PBEsol+DMFT predicts that the zirconium niobium tantalum germanide ZrNbTa₂Ge₂ in P4mm has a largest paramagnetic-state d-shell local moment at long times of 0.100 μ_B, a maximum instantaneous local moment of a d shell of 1.736 μ_B and a quasiparticle mass enhancement of 1.044.
MACE-MPA-0 (machine-learned potential) gives BaSiP₂O₈ in C2/m (remark: without LO-TO splitting) a highest-frequency Γ mode without LO–TO splitting of 1135 cm^-1.
HSE06 predicts that the sodium lithium titanium chloride Na₂LiTiCl₆ in P3̄m1 has a total magnetic moment per atom of 0.10 μB per atom.
WC predicts that L21 GdAg₂In has a total magnetic moment per atom of 1.78 μB per atom.
HSE06 gives the cesium erbium sulfide CsErS₂ in R3̄m a calculated bandgap energy of 2.99 eV.
r2SCAN predicts that the Ti-Ir-Co-Cu compound TiIrCoCu in F4̄3m has a total magnetic moment per atom of 0.22 μB per atom.
PET-MAD-S 1.6+D3(BJ) (machine-learned potential) predicts that GaNbF8 in Cmmm has a ΔEf of -3.07 eV/atom.
LDA predicts that the platinum vanadium tin sulfide PtV₂SnS₈ in P2/m has an electronic density of states near the Fermi level (within about 0.4 eV) of 0.567 states/eV per atom, a spin polarization near the Fermi level of 48.80 % and a largest local spin magnetic moment μ_spin of 1.124 μ_B.
MACE-MPA-0 (machine-learned potential) predicts that the Pd-Ni compound PdNi₅ in C2/m has an average volume per atom of 11.8 Å3/atom.
PBEsol gives Tl2Rb2TeSe in C2/c an average distance from the Tl site to its 10 nearest neighbors of 3.690 Å.
r2SCAN predicts that the barium indium vanadium fluoride BaInVF₆ in P3m1 (uud state) has a total magnetic moment per atom of 0.07 μB per atom.
r2SCAN predicts that the zirconium titanium tin sulfide ZrTiSn₂S₈ in C2/m has a D_calc of 3.820 g/cm3, an average nearest-neighbor distance ⟨dNN⟩ of 2.500 Å, a cell parameter a of 12.49 Å, a b-axis length of 7.333 Å, a cell parameter along the c axis of 7.185 Å and a lattice angle β of the conventional cell of 123.3 degrees.
r2SCAN predicts that the scandium zirconium tantalum oxide ScZrTaO₆ in P4₂nm (strained +2.25% in shear between [001] and [110]) (remark: doubtful) has a me* of 1.49 m_e.
PET-OMat-S+D3(BJ) (machine-learned potential) predicts that C₂H₃AuClN in P2₁/m (under 0.5 GPa pressure) has an average volume per atom of 13.3 Å3/atom.
r2SCAN+rVV10 predicts that SiGe₈C in R3m (remark: doubtful: the k-mesh, or the interpolation on it, may be too coarse) has an electronic density of states near the Fermi level (within about 0.2 eV) of 0.060 states/eV per atom.
PET-OMat-S (machine-learned potential) predicts that Cu2GeSe3 in Cmc21 has a GH of 23.83 GPa, an aggregate Young's modulus Y (VRH) of 63.09 GPa, an isotropic Poisson ratio (VRH) of 0.324, a speed of sound (longitudinal, polycrystalline) of 4.106 km/s, a S-wave velocity of the polycrystalline material of 2.097 km/s and a Debye temperature from elastic constants of 248.5 K. In experiments on Cu2GeSe3 (Imm2), the transverse speed of sound is 2.41 km/s (298 K, ultrasonic) and the Debye temperature is 168 K. In experiments on Cu2GeSe3 (high-temperature cubic, F-43m), the longitudinal speed of sound is 4.02 km/s (polycrystal, ultrasonic).
PBEsol gives the zinc indium aluminum sulfide Zn₃InAlS₆ in R3 an average volume per atom of 21.0 Å3/atom.
r2SCAN gives bronze-phase TiO₂ (strained +2.25% in shear between [001] and [010]) a me* of 2.12 m_e. Experimentally, unstrained TiO2 (anatase, I41/amd) has an electron mass of 1 m_e (single crystal).
PBEsol gives the vanadium copper telluride VCuTe₂ in P2₁/m (moments aligned in the same direction) a cell parameter a of 6.635 Å, a b-axis length of 3.975 Å, a cell parameter along the c axis of 6.925 Å, a D_calc of 7.072 g/cm3 and an average nearest-neighbor distance ⟨dNN⟩ of 2.592 Å.
PET-OMat-S (machine-learned potential) gives Sr5CaMg4 in P4/mmm an average volume per atom of 38.9 Å3/atom.
mBJ gives CdZn4Se3Te2 in Cm (+1.6% biaxial strain in the (001) plane, other dimensions held) a calculated bandgap energy of 1.86 eV.
PBEsol gives Sr2NiAuAl4 in Amm2 (-3% biaxial strain in the (001) plane) an electronic density of states near the Fermi level (within about 0.2 eV) of 0.481 states/eV per atom and a mean in-plane normal stress in the tension-positive convention of -4.970 GPa.
HSE06 gives Hf5FeAg4 in P4/mmm (remark: doubtful: the cell isn't fully relaxed) a total magnetic moment per atom of 0.02 μB per atom.
PET-MAD-S 1.6 (machine-learned potential) predicts that the magnesium silver chloride Mg₂AgCl₅ in Cmcm has a ΔEf of -1.71 eV/atom.
r2SCAN gives CGeSi₃ in Imm2 an electronic density of states near the Fermi level (within about 0.2 eV) of 0.040 states/eV per atom.
PBEsol predicts that HgCdSeTe in R3m has a frequency of the lowest Γ-point optical mode (negative values denote imaginary frequencies) of 22.96 cm^-1.
PBEsol predicts that Cu₂ZnGeS₄ in Ama2 has an average volume per atom of 18.4 Å3/atom.
r2SCAN+D3(BJ) predicts that C₂H₈BrNOGe in P1̄ (under 4.5 GPa pressure) has an average volume per atom of 9.0 Å3/atom.
r2SCAN+D3(BJ) gives CSe₂ in P4₂/mnm (remark: doubtful) a hole effective mass mh* harmonically averaged over directions of 1.122 m_e.
r2SCAN predicts that the Mn-Fe-Pd-Ni compound MnFe₃Pd₃Ni in Pmm2 (under 2 GPa pressure) has an electronic density of states near the Fermi level (within about 0.2 eV) of 0.596 states/eV per atom, a spin polarization near the Fermi level of -55.51 % and a largest local spin magnetic moment μ_spin of 3.874 μ_B.
rMS-RPBEl gives LiAgPb2S3 in Cm a hole effective mass mh* harmonically averaged over directions of 0.597 m_e.
SevenNet-0 (machine-learned potential) gives the Sc-Mo-Co compound Sc₃MoCo₄ in P4/mmm a frequency of the lowest Γ-point optical mode (negative values denote imaginary frequencies) of 50.52 cm^-1.